Computed values

Calculations on the etch step (*N)2(*NH)SiF + HF(g) + HF(g) → (*N)(*NH)SiF2 + *NH + HF(g) (HF breaking the Si-N back bond (to *N), with a second HF as the proton's relay) on β-Si3N4 (0001) slab with 6.0 surface NH2 and 6.0 surface NH per square nanometer (1.50 nm² cell) with ωB97M-V//r²SCAN+rVV10 with a CCSD(T) cluster correction (remark: r2SCAN+rVV10 missed its lab check on barriers; a barrierless path may exist; a better way to the gas may need less; a higher saddle may lie on the way; the saddle covers only part of the step) yield a max_(i<j) (Ej − Ei) along the reaction path, including desorption of 1.52 eV. With RPBE on rescaled rev-vdW-DF2 geometries, we obtain for inward migration of S at the IrSi(011) surface with Si termination (axes b < a < c, 1.3 S atoms/nm², from its most stable site up to 2.15 Å deep to that 2.15 to 4.3 Å deep) (remark: not checked against measurements; metastable, as a structure with a displaced host atom lies over 1 eV lower; a whole plane shifted sideways, so it may depend on the slab's size) an overall energy barrier without zero-point correction of 1.29 eV. Calculations on carbon outdiffusion at the molybdenum (111) surface (1.9 C atoms/nm², from its most stable site up to 2.15 Å deep to that on the surface) with RPBE on rescaled rev-vdW-DF2 geometries (remark: the same calculation in rev-vdW-DF2 missed its lab check) yield an overall energy barrier without zero-point correction of 1.47 eV. Calculations on the etch step (*C)3Si• + Cl2(g) → (*C)3SiCl + Cl(g) (the dangling bond taking Cl from Cl2) on 4H-SiC(0001):H (1 H per top Si) (0.98 nm² cell) with HSE06-D3(BJ)//r²SCAN+rVV10 with a CCSD(T) cluster correction (remark: this method missed its lab check on barriers; its electronic state is in doubt; no saddle was found; on the hexagonally stacked one of this polytype's two terraces; semilocal DFT tends to lower or remove radicals' barriers) yield a ΔE_overall (maximum of later-state minus earlier-state energy, incl. desorption) of 0.07 eV. Calculations on the etch step *ZnF + *O + HF(g) + H2O(g) → *ZnF-F + *O-H + H2O(g), where F is shared with Zn and Zn (HF splitting its H-F bond over ZnF and O, with H2O as the proton's relay) on fluorinated wurtzite ZnO(10-10) slab with 11.9 F per nm² of surface (at a site with one Zn that starts bonded to O at 1.88, O at 1.93, O at 1.99 and F at 2.05 Å, 1.34 nm² cell) with RPBE//r²SCAN+rVV10 (remark: not checked against measurements; no saddle was found; the barrier from the intact adsorbed state is unknown; the surface is metastable, as it has a lower form) yield a ΔE_overall (maximum of later-state minus earlier-state energy, incl. desorption) of 0.45 eV. With rev-vdW-DF2//r²SCAN+rVV10, we obtain for the etch step *NH2 + *NH → *N + NH3(g) (NH3 forming from NH2 and a neighbouring NH; once the site has reacted with 3 HBr) on unpassivated GaN(10-10) surface (0.99 nm² cell) (remark: not checked against measurements; a better way to the gas may need less; a higher saddle may lie on the way; includes a rearrangement after desorption; the initial surface may have a lower form) a ΔE_overall (maximum of later-state minus earlier-state energy, incl. desorption) of 3.57 eV. With rev-vdW-DF2//r²SCAN+rVV10, we obtain for the reaction Si-O-H* + LaCp3 → Si-O-La(C5H5)2* + CpH (next cycle's ligand exchange; following O-H* + SiCl4 → O-SiCl3* + HCl and then O-SiCl3* + H2O → O-SiCl2(OH)* + HCl and then O-SiCl2(OH)* + H2O → O-SiCl(OH)2* + HCl and then O-SiCl(OH)2* + H2O → O-Si(OH)3* + HCl; the grafted Si is bonded to one O of the surface) on (101)-oriented alpha-cristobalite SiO2 with a silanol number of 4.9 OH/nm2 (all single silanols) (1.63 nm² cell) (remark: r2SCAN+rVV10 missed its lab check on barriers; the path ends above the lowest product, and the step's own rise may be far lower) an effective activation barrier E_eff (maximum height of any state above any preceding state, desorption included) of 0.91 eV. With BEEF-vdW on rescaled rev-vdW-DF2 geometries, we obtain for inward migration of F at the Si-terminated t-MoSi2(112) surface (the most weakly bound atom of an adsorbed layer of 9.7 F atoms/nm² (8 per cell), with the others left on the surface, from its most stable site up to 2.15 Å deep to that 2.15 to 4.3 Å deep) (remark: not checked against measurements; a whole plane shifted sideways, so it may depend on the slab's size; a lower route may have been missed) an overall energy barrier without zero-point correction of 1.28 eV. With r²SCAN+rVV10, we obtain for the ligand transfer F* + HCl → Cl* + HF, which hands Cl to a top Al atom (originally bonded to 6 F) on α-AlF3(01-12) at its sixfold-coordinated site (1.92 nm² cell) (remark: this method missed its lab check on barriers; a higher saddle may lie on the way; a lower path may exist; a more strongly bound state lies off this path; the barrier may be largely the molecule's release from another site; the saddle may be that of another motion) a max_(i<j) (Ej − Ei) along the reaction path, including desorption of 1.50 eV. With HSE06-D3(BJ)//r²SCAN+rVV10, we obtain for the ligand transfer F* + TiCl4 → Cl* + TiFCl3, which hands Cl to a top Sn atom (originally bonded to 5 O and 1 F) on fluorinated rutile SnO2(110), with 9.3 F per nm² (1.29 nm² cell) (remark: r2SCAN+rVV10 missed its lab check on barriers; a higher saddle may lie on the way; a more strongly bound state lies off this path; sensitive to the slab's thickness) a max_(i<j) (Ej − Ei) along the reaction path, including desorption of 0.55 eV. Calculations on the etch step (*Ge)GeF3 + Br(g) → *Ge• + GeBrF3(g) (Br• breaking the last Ge-Ge back bond; once the site has reacted with 2 F2) on Ge(100)-(2×1), with one F on each dimer atom (1.28 nm² cell) with HSE06-D3(BJ)//r²SCAN+rVV10 with a ωB97M-V cluster correction (remark: r2SCAN+rVV10 missed its lab check on barriers; a barrierless path may exist; any barrier to the etchant's arrival is left out; other bonds change too; semilocal DFT tends to lower or remove radicals' barriers; the saddle covers only a later part of the step) yield a max_(i<j) (Ej − Ei) along the reaction path, including desorption of 0.67 eV. Calculations on the ligand transfer F* + AlCl(CH3)2 → CH3* + AlFCl(CH3), which hands CH3 to a top Hf atom (originally bonded to 5 F and 3 O) on fluorinated m-HfO2(-111) with 18.3 F/nm² (1.31 nm² cell) with ωB97M-V//r²SCAN+rVV10 (remark: r2SCAN+rVV10 missed its lab check on barriers; a higher saddle may lie on the way; a more strongly bound state lies off this path; other bonds change too; the barrier may be largely the molecule's release from another site; the starting site has a lower form; the surface is metastable, as it has a lower form) yield a max_(i<j) (Ej − Ei) along the reaction path, including desorption of 1.87 eV.